Calculated properties

Q: What does rVV10 give for BiIn2Sb3Te9 (No. 1)?
A: The density of states within about 0.4 eV of the Fermi level is 0.306 states/eV per atom.

Q: What does DFT-HSE06 give for a tungsten substitutional on scandium (WSc) (8-fold site) in Sc5Ge3 (No. 193) (on 1 of 20 sublattice sites)?
A: The density of states within about 0.4 eV of the Fermi level is 0.376 states/eV per atom.

Task: estimate the DFT-PBEsol result for a neutral vacant iridium site (VIr) (site 2 of 3) in Ca2Ir4ZnGa3 (No. 115) (40-site supercell).
Answer: density of states within about 0.4 eV of the Fermi level 0.421 states/eV per atom

Q: What does DFT-PBEsol give for TaMnCo2 (No. 225)?
A: The density of states within about 0.4 eV of the Fermi level is 0.761 states/eV per atom, the spin polarisation near the Fermi level is 17.37 % and the largest spin moment on one atom is 3.267 μB.

Task: estimate the DFT-r2SCAN result for In3S4 (No. 65).
Answer: density of states within about 0.4 eV of the Fermi level 0.135 states/eV per atom

Task: estimate the DFT-PBEsol result for a chromium substitutional on copper (CrCu) (site 1 of 2) in Cu3Nb2O8 (No. 2) (on 1 of 6 sublattice sites) (remark: not the ground state; doubtful: the moment doesn't fit the electron count, so bands are partly filled on this k-mesh).
Answer: density of states within about 0.4 eV of the Fermi level 0.379 states/eV per atom, spin polarisation near the Fermi level 14.06 %, net spin moment of the cell 3.243 μB and largest spin moment on one atom 2.133 μB

Task: estimate the DFT-r2SCAN result for Ta3WO6 (R3) (remark: doubtful: the cells may differ in a second way, such as a distortion that only some of them made, so their differences needn't come from the stated change).
Answer: density of states within about 0.4 eV of the Fermi level 0.518 states/eV per atom

Q: What does BLYP give for Mg2Ni3In3 (No. 193)?
A: The density of states within about 0.4 eV of the Fermi level is 0.374 states/eV per atom.

Q: What does DFT-HSE06 give for Ca4Al3Si (No. 25)?
A: The density of states within about 0.4 eV of the Fermi level is 0.456 states/eV per atom.

Task: estimate the vdW-DF2 result for a neutral silicon-on-tin antisite defect (SiSn) (next to 1 C) in Sn2Si4C3Ge3 (No. 6) (24-site supercell).
Answer: density of states within about 0.4 eV of the Fermi level 0.223 states/eV per atom

Task: estimate the DFT-r2SCAN result for B2 NiMn (Pm-3m).
Answer: density of states within about 0.4 eV of the Fermi level 0.490 states/eV per atom, spin polarisation near the Fermi level -37.23 % and largest spin moment on one atom 3.857 μB

Task: estimate the HSEsol result for RhSb3S8 (No. 166).
Answer: density of states within about 0.4 eV of the Fermi level 0.332 states/eV per atom

Task: estimate the GFN1-xTB (tight binding) result for a bismuth substitutional on titanium (BiTi) (site 1 of 2) in γ-trititanium pentaoxide (No. 15) (on 1 of 12 sublattice sites).
Answer: density of states within about 0.4 eV of the Fermi level 1.329 states/eV per atom

Q: What does HSEsol give for a neutral boron-on-iron antisite defect (BFe) (site 1 of 3) in Fe7B3 (No. 186) (40-site supercell)?
A: The density of states within about 0.4 eV of the Fermi level is 0.271 states/eV per atom, the spin polarisation near the Fermi level is -29.06 %, the net spin moment of the cell is 66.85 μB and the largest spin moment on one atom is 2.867 μB.

Task: estimate the DFT-HSE06 result for V5Se4 (No. 87).
Answer: density of states within about 0.4 eV of the Fermi level 0.446 states/eV per atom

Q: What does DFT-r2SCAN give for a neutral vacant tin site (VSn) in Si4C3Sn (No. 160) (32-site supercell)?
A: The density of states within about 0.4 eV of the Fermi level is 0.175 states/eV per atom.